DFT results

[DFT-r2SCAN] orthorhombic MnFeSn intermetallic [Pnma] (remark: doubtful; without LO-TO splitting): highest optical phonon frequency at Γ = 242 cm^-1
[DFT-PBEsol] Y4Ni2ZnGa [R-3m]: electronic density of states near the Fermi level (within about 0.2 eV) = 0.643 states/eV per atom, Voigt–Reuss–Hill shear modulus = 34.17 GPa, VRH Young's modulus = 89.89 GPa, C11 = 127.7 GPa, C12 = 59.23 GPa, C13 = 56.94 GPa